Calculated properties

compound & case & method & remark & binding energy of occupied level 31 (counted from the highest, with levels of like energy grouped) [eV] \\
\hline
gaseous RuH(iPr-amd)(CO)2 & name: dicarbonyl(N,N'-diisopropylacetamidinato)hydridoruthenium & G0W0@ωB97X-D3(BJ)//ωB97X-D3(BJ) & not checked against measurements & 34.1 \\